We ran DFT (r2SCAN) on Sr:Hf₀.₅Zr₀.₅O₂ in the antipolar Pbca phase, 3.12 cation% Sr, with compensating V_O on 1.56% of O sites (in-plane cell vectors of the polar phase's (111) plane scaled by +3% biaxial strain, own orientation of lowest energy, one special quasi-random Zr₁₆Hf₁₅SrO₆₃ cell) (remark: not checked against measurements) and found that its calculated energy band gap (counting any defect levels) is 4.26 eV. When an antiparallel bilayer of MgCl2 on ZrS2 in AbC AcB stacking (sites lettered from the bottom, anions in capitals, strained to a common lattice) is calculated with HSE06 on r²SCAN+rVV10 geometries (remark: not checked against measurements), the calculated energy band gap is 1.94 eV. We ran HSE06 on r²SCAN+rVV10 geometries on an AbC BcA-stacked parallel MgBr₂-on-SnSe₂ heterobilayer (stacking listed bottom to top, anions in uppercase, layers strained to a common in-plane lattice constant) (remark: not checked against measurements) and found that its calculated energy band gap is 1.46 eV. When BaZrO₃ (perovskite, 8 f.u. cell, 1 Ge in place of Zr) (stress-free, space group Pm-3m) is calculated with DD-PBE0 on r²SCAN+rVV10 geometries (remark: not checked against measurements; its symmetry isn't settled), the calculated energy band gap is 5.16 eV. We ran HSE06 on r²SCAN+rVV10 geometries on polar orthorhombic (Pca21) ZrO2 ((101) film at -1% biaxial strain) (remark: not checked against measurements) and found that its calculated energy band gap is 5.52 eV. When GaN:Ca,Ge (4.17 and 4.17 cat%, respectively), layered hexagonal structure with the layers fixed flat (fully relaxed, single Ga₄₄Ca₂Ge₂N₄₈ SQS) is calculated with r²SCAN+rVV10 (remark: the same calculation in HSE06 missed its lab check), the calculated energy band gap (counting any defect levels) is 1.72 eV. We ran HSE06 on r²SCAN+rVV10 geometries on the ML HfSe₂/ML In₂Te₃ vdW heterostructure (In₂Te₃ in the polar α-In₂Se₃ phase) (commensurate 2×2/√3×√3 heterobilayer, twist angle 30°, strain applied to the polar layer, whose dipole points away from HfSe₂ on its 6-fold coordinated face) (remark: not checked against measurements) and found that its calculated energy band gap is 1.18 eV. When the 8-formula-unit perovskite SrZrO₃ cell containing 1 Sc and 1 Nb in place of Zr atoms (most stable configuration found, cell and ions fully relaxed, P1̄ symmetry) is calculated with DD-PBE0 on r²SCAN+rVV10 geometries (remark: not checked against measurements), the calculated energy band gap is 4.92 eV.